Calculated properties

scalar-relativistic LDA gives an isolated Ca⁰–Rb⁰ atom pair (lowest state found, referenced to the free atoms) (remark: not checked against measurements) an energy relative to the separated atoms at R = 1.2 Å of 66.85 eV, an energy relative to the separated atoms at R = 1.3 Å of 47.05 eV, an energy relative to the separated atoms at R = 1.4 Å of 33.54 eV, an energy relative to the separated atoms at R = 1.5 Å of 24.02 eV, an energy relative to the separated atoms at R = 1.6 Å of 17.28 eV and an energy relative to the separated atoms at R = 1.8 Å of 9.154 eV.
scalar-relativistic CCSD(T) predicts that an isolated pair of neutral Cd and Ir atoms (lowest electronic state found, relative to the separate atoms) (remark: not checked against measurements; lacks spin-orbit coupling, which matters here) has an energy relative to the separated atoms at R = 1.1 Å of 182.9 eV, an energy relative to the separated atoms at R = 1.2 Å of 119.0 eV, an energy relative to the separated atoms at R = 1.3 Å of 77.51 eV, an energy relative to the separated atoms at R = 1.4 Å of 50.47 eV, an energy relative to the separated atoms at R = 1.5 Å of 32.96 eV and an energy relative to the separated atoms at R = 1.6 Å of 21.69 eV.
scalar-relativistic LDA gives an isolated neutral Au–Au atom pair (lowest state found, referenced to the free atoms) (remark: not checked against measurements) an energy relative to the separated atoms at R = 1 Å of 356.5 eV, an energy relative to the separated atoms at R = 1.1 Å of 227.8 eV, an energy relative to the separated atoms at R = 1.2 Å of 146.3 eV, an energy relative to the separated atoms at R = 1.3 Å of 94.09 eV, an energy relative to the separated atoms at R = 1.4 Å of 59.56 eV and an energy relative to the separated atoms at R = 1.5 Å of 37.17 eV.
scalar-relativistic r²SCAN gives an isolated Zn⁰–Cd⁰ atom pair (lowest state found, referenced to the free atoms) (remark: not checked against measurements) an energy relative to the separated atoms at R = 1.4 Å of 28.28 eV, an energy relative to the separated atoms at R = 1.5 Å of 18.65 eV, an energy relative to the separated atoms at R = 1.6 Å of 12.34 eV, an energy relative to the separated atoms at R = 1.8 Å of 5.474 eV, an energy relative to the separated atoms at R = 2 Å of 2.430 eV and an energy relative to the separated atoms at R = 2.2 Å of 1.042 eV.
scalar-relativistic LDA gives an isolated H⁰–As⁰ atom pair (lowest state found, referenced to the free atoms) (remark: not checked against measurements) an energy relative to the separated atoms at R = 0.6 Å of 45.11 eV, an energy relative to the separated atoms at R = 0.7 Å of 26.24 eV, an energy relative to the separated atoms at R = 0.8 Å of 14.55 eV, an energy relative to the separated atoms at R = 0.9 Å of 7.240 eV, an energy relative to the separated atoms at R = 1 Å of 2.691 eV and an energy relative to the separated atoms at R = 1.1 Å of -0.103 eV.
scalar-relativistic LDA predicts that an isolated pair of neutral Li and Fe atoms (lowest electronic state found, relative to the separate atoms) (remark: not checked against measurements) has an energy relative to the separated atoms at R = 1.3 Å of 2.257 eV, an energy relative to the separated atoms at R = 1.4 Å of 1.158 eV, an energy relative to the separated atoms at R = 1.5 Å of 0.378 eV, an energy relative to the separated atoms at R = 1.6 Å of -0.243 eV, an energy relative to the separated atoms at R = 1.8 Å of -1.108 eV and an energy relative to the separated atoms at R = 2 Å of -1.540 eV.
scalar-relativistic LDA gives an isolated K⁰–Nb⁰ atom pair (lowest state found, referenced to the free atoms) (remark: not checked against measurements) an energy relative to the separated atoms at R = 0.6 Å of 810.5 eV, an energy relative to the separated atoms at R = 0.7 Å of 497.3 eV, an energy relative to the separated atoms at R = 0.8 Å of 311.7 eV, an energy relative to the separated atoms at R = 0.9 Å of 194.1 eV, an energy relative to the separated atoms at R = 1 Å of 124.6 eV and an energy relative to the separated atoms at R = 1.1 Å of 82.36 eV.
scalar-relativistic MP2 gives an isolated pair of neutral S and Mo atoms (lowest electronic state found, relative to the separate atoms) (remark: not checked against measurements) an energy relative to the separated atoms at R = 0.6 Å of 717.6 eV, an energy relative to the separated atoms at R = 0.7 Å of 442.2 eV, an energy relative to the separated atoms at R = 0.8 Å of 280.2 eV, an energy relative to the separated atoms at R = 0.9 Å of 176.7 eV, an energy relative to the separated atoms at R = 1 Å of 109.3 eV and an energy relative to the separated atoms at R = 1.1 Å of 67.77 eV.
scalar-relativistic CCSD(T) predicts that an isolated pair of neutral Cr and Xe atoms (lowest electronic state found, relative to the separate atoms) (remark: not checked against measurements) has an energy relative to the separated atoms at R = 1 Å of 179.7 eV, an energy relative to the separated atoms at R = 1.1 Å of 118.3 eV, an energy relative to the separated atoms at R = 1.2 Å of 80.13 eV, an energy relative to the separated atoms at R = 1.3 Å of 54.82 eV, an energy relative to the separated atoms at R = 1.4 Å of 37.33 eV and an energy relative to the separated atoms at R = 1.5 Å of 25.66 eV.
scalar-relativistic MP2 predicts that an isolated Zn⁰–Pt⁰ atom pair (lowest state found, referenced to the free atoms) (remark: not checked against measurements) has an energy relative to the separated atoms at R = 0.9 Å of 283.2 eV.
scalar-relativistic r²SCAN gives an isolated pair of neutral Mg and S atoms (lowest electronic state found, relative to the separate atoms) (remark: not checked against measurements) an energy relative to the separated atoms at R = 1.5 Å of 5.513 eV, an energy relative to the separated atoms at R = 1.6 Å of 2.445 eV, an energy relative to the separated atoms at R = 1.8 Å of -0.984 eV and an energy relative to the separated atoms at R = 2 Å of -2.215 eV.
scalar-relativistic LDA predicts that an isolated N⁰–Ne⁰ atom pair (lowest state found, referenced to the free atoms) (remark: not checked against measurements) has an energy relative to the separated atoms at R = 0.3 Å of 763.5 eV, an energy relative to the separated atoms at R = 0.35 Å of 535.2 eV, an energy relative to the separated atoms at R = 0.4 Å of 378.9 eV, an energy relative to the separated atoms at R = 0.45 Å of 271.0 eV, an energy relative to the separated atoms at R = 0.5 Å of 195.8 eV and an energy relative to the separated atoms at R = 0.6 Å of 105.4 eV.
scalar-relativistic CCSD(T) gives an isolated Y⁰–I⁰ atom pair (lowest state found, referenced to the free atoms) (remark: not checked against measurements) an energy relative to the separated atoms at R = 1.8 Å of 12.50 eV, an energy relative to the separated atoms at R = 2 Å of 3.632 eV, an energy relative to the separated atoms at R = 2.2 Å of -0.855 eV and an energy relative to the separated atoms at R = 2.4 Å of -2.987 eV.
scalar-relativistic LDA predicts that an isolated V⁰–Y⁰ atom pair (lowest state found, referenced to the free atoms) (remark: not checked against measurements) has an energy relative to the separated atoms at R = 1.2 Å of 41.86 eV, an energy relative to the separated atoms at R = 1.3 Å of 24.60 eV, an energy relative to the separated atoms at R = 1.4 Å of 13.58 eV, an energy relative to the separated atoms at R = 1.5 Å of 6.641 eV, an energy relative to the separated atoms at R = 1.6 Å of 2.411 eV and an energy relative to the separated atoms at R = 1.8 Å of -1.256 eV.
scalar-relativistic ωB97M-V gives an isolated pair of neutral Co and Mo atoms (lowest electronic state found, relative to the separate atoms) (remark: not checked against measurements) an energy relative to the separated atoms at R = 0.6 Å of 995.8 eV, an energy relative to the separated atoms at R = 0.7 Å of 534.0 eV, an energy relative to the separated atoms at R = 0.8 Å of 296.8 eV, an energy relative to the separated atoms at R = 0.9 Å of 171.4 eV, an energy relative to the separated atoms at R = 1 Å of 101.2 eV and an energy relative to the separated atoms at R = 1.1 Å of 59.87 eV.
scalar-relativistic PBE0 gives an isolated pair of neutral Na and Sc atoms (lowest electronic state found, relative to the separate atoms) (remark: not checked against measurements) an energy relative to the separated atoms at R = 0.9 Å of 86.28 eV, an energy relative to the separated atoms at R = 1 Å of 60.08 eV, an energy relative to the separated atoms at R = 1.1 Å of 41.33 eV, an energy relative to the separated atoms at R = 1.2 Å of 28.27 eV, an energy relative to the separated atoms at R = 1.3 Å of 19.37 eV and an energy relative to the separated atoms at R = 1.4 Å of 13.31 eV.
scalar-relativistic ωB97M-V gives an isolated O⁰–Cu⁰ atom pair (lowest state found, referenced to the free atoms) (remark: not checked against measurements) an energy relative to the separated atoms at R = 0.125 Å of 11086.2 eV, an energy relative to the separated atoms at R = 0.15 Å of 7989.6 eV, an energy relative to the separated atoms at R = 0.2 Å of 4521.5 eV, an energy relative to the separated atoms at R = 0.25 Å of 2810.9 eV, an energy relative to the separated atoms at R = 0.3 Å of 1882.1 eV and an energy relative to the separated atoms at R = 0.35 Å of 1311.4 eV.
scalar-relativistic PBE0 predicts that an isolated In⁰–Os⁰ atom pair (lowest state found, referenced to the free atoms) (remark: not checked against measurements) has an energy relative to the separated atoms at R = 0.9 Å of 450.9 eV and an energy relative to the separated atoms at R = 1 Å of 283.2 eV.
scalar-relativistic LDA predicts that an isolated Cl⁰–Pt⁰ atom pair (lowest state found, referenced to the free atoms) (remark: not checked against measurements) has an energy relative to the separated atoms at R = 0.7 Å of 596.4 eV, an energy relative to the separated atoms at R = 0.8 Å of 356.0 eV and an energy relative to the separated atoms at R = 0.9 Å of 213.8 eV.
scalar-relativistic LDA predicts that an isolated pair of neutral Sn and Lu atoms (lowest electronic state found, relative to the separate atoms) (remark: not checked against measurements) has an energy relative to the separated atoms at R = 0.9 Å of 416.8 eV, an energy relative to the separated atoms at R = 1 Å of 262.6 eV, an energy relative to the separated atoms at R = 1.1 Å of 170.3 eV, an energy relative to the separated atoms at R = 1.2 Å of 112.2 eV, an energy relative to the separated atoms at R = 1.3 Å of 73.88 eV and an energy relative to the separated atoms at R = 1.4 Å of 48.56 eV.
scalar-relativistic r²SCAN gives an isolated S⁰–Y⁰ atom pair (lowest state found, referenced to the free atoms) (remark: not checked against measurements) an energy relative to the separated atoms at R = 1.8 Å of -1.296 eV and an energy relative to the separated atoms at R = 2 Å of -4.539 eV.
scalar-relativistic CCSD(T) gives an isolated Cu⁰–Hg⁰ atom pair (lowest state found, referenced to the free atoms) (remark: not checked against measurements) an energy relative to the separated atoms at R = 0.8 Å of 482.9 eV, an energy relative to the separated atoms at R = 0.9 Å of 297.0 eV, an energy relative to the separated atoms at R = 1 Å of 188.0 eV, an energy relative to the separated atoms at R = 1.1 Å of 120.8 eV, an energy relative to the separated atoms at R = 1.2 Å of 77.84 eV and an energy relative to the separated atoms at R = 1.3 Å of 49.89 eV.
scalar-relativistic ωB97M-V gives an isolated C⁰–Mg⁰ atom pair (lowest state found, referenced to the free atoms) (remark: not checked against measurements) an energy relative to the separated atoms at R = 1.3 Å of 7.828 eV, an energy relative to the separated atoms at R = 1.4 Å of 4.688 eV, an energy relative to the separated atoms at R = 1.5 Å of 2.337 eV, an energy relative to the separated atoms at R = 1.6 Å of 0.771 eV, an energy relative to the separated atoms at R = 1.8 Å of -0.847 eV and an energy relative to the separated atoms at R = 2 Å of -1.347 eV.
scalar-relativistic Hartree-Fock gives an isolated Na⁰–Ti⁰ atom pair (lowest state found, referenced to the free atoms) (remark: not checked against measurements) an energy relative to the separated atoms at R = 2.6 Å of 0.834 eV.
scalar-relativistic ωB97M-V predicts that an isolated He⁰–Te⁰ atom pair (lowest state found, referenced to the free atoms) (remark: not checked against measurements) has an energy relative to the separated atoms at R = 1.4 Å of 4.061 eV, an energy relative to the separated atoms at R = 1.5 Å of 2.896 eV, an energy relative to the separated atoms at R = 1.6 Å of 2.184 eV, an energy relative to the separated atoms at R = 1.8 Å of 1.490 eV, an energy relative to the separated atoms at R = 2 Å of 1.151 eV and an energy relative to the separated atoms at R = 2.2 Å of 0.615 eV.
scalar-relativistic MP2 predicts that an isolated Br⁰–Lu⁰ atom pair (lowest state found, referenced to the free atoms) (remark: not checked against measurements) has an energy relative to the separated atoms at R = 1.3 Å of 55.31 eV, an energy relative to the separated atoms at R = 1.4 Å of 35.53 eV, an energy relative to the separated atoms at R = 1.5 Å of 22.28 eV, an energy relative to the separated atoms at R = 1.6 Å of 13.25 eV, an energy relative to the separated atoms at R = 1.8 Å of 2.699 eV and an energy relative to the separated atoms at R = 2 Å of -2.287 eV.
scalar-relativistic PBE0 gives an isolated O⁰–Rb⁰ atom pair (lowest state found, referenced to the free atoms) (remark: not checked against measurements) an energy relative to the separated atoms at R = 0.45 Å of 847.9 eV, an energy relative to the separated atoms at R = 0.5 Å of 630.3 eV, an energy relative to the separated atoms at R = 0.6 Å of 368.0 eV, an energy relative to the separated atoms at R = 0.7 Å of 218.8 eV, an energy relative to the separated atoms at R = 0.8 Å of 128.2 eV and an energy relative to the separated atoms at R = 0.9 Å of 74.62 eV.
scalar-relativistic r²SCAN gives an isolated P⁰–Os⁰ atom pair (lowest state found, referenced to the free atoms) (remark: not checked against measurements; lacks spin-orbit coupling, which matters here) an energy relative to the separated atoms at R = 1.5 Å of 6.633 eV, an energy relative to the separated atoms at R = 1.6 Å of 1.574 eV, an energy relative to the separated atoms at R = 1.8 Å of -3.211 eV and an energy relative to the separated atoms at R = 2 Å of -4.238 eV.
scalar-relativistic ωB97M-V gives an isolated W⁰–Pb⁰ atom pair (lowest state found, referenced to the free atoms) (remark: not checked against measurements) an energy relative to the separated atoms at R = 0.45 Å of 7971.2 eV, an energy relative to the separated atoms at R = 0.5 Å of 5539.9 eV, an energy relative to the separated atoms at R = 0.6 Å of 2857.6 eV, an energy relative to the separated atoms at R = 0.7 Å of 1591.4 eV, an energy relative to the separated atoms at R = 0.8 Å of 926.8 eV and an energy relative to the separated atoms at R = 0.9 Å of 559.6 eV.
scalar-relativistic MP2 gives an isolated F⁰–Sr⁰ atom pair (lowest state found, referenced to the free atoms) (remark: not checked against measurements) an energy relative to the separated atoms at R = 1 Å of 49.87 eV, an energy relative to the separated atoms at R = 1.1 Å of 30.20 eV, an energy relative to the separated atoms at R = 1.2 Å of 17.94 eV, an energy relative to the separated atoms at R = 1.3 Å of 9.819 eV, an energy relative to the separated atoms at R = 1.4 Å of 4.236 eV and an energy relative to the separated atoms at R = 1.5 Å of 0.399 eV.
scalar-relativistic ωB97M-V predicts that an isolated K⁰–Zn⁰ atom pair (lowest state found, referenced to the free atoms) (remark: not checked against measurements) has an energy relative to the separated atoms at R = 0.5 Å of 1089.7 eV, an energy relative to the separated atoms at R = 0.6 Å of 579.7 eV, an energy relative to the separated atoms at R = 0.7 Å of 328.5 eV, an energy relative to the separated atoms at R = 0.8 Å of 200.6 eV, an energy relative to the separated atoms at R = 0.9 Å of 129.6 eV and an energy relative to the separated atoms at R = 1 Å of 86.23 eV.
scalar-relativistic LDA predicts that an isolated pair of neutral Be and Na atoms (lowest electronic state found, relative to the separate atoms) (remark: not checked against measurements) has an energy relative to the separated atoms at R = 2 Å of 0.630 eV, an energy relative to the separated atoms at R = 2.2 Å of 0.012 eV, an energy relative to the separated atoms at R = 2.4 Å of -0.318 eV and an energy relative to the separated atoms at R = 2.6 Å of -0.466 eV.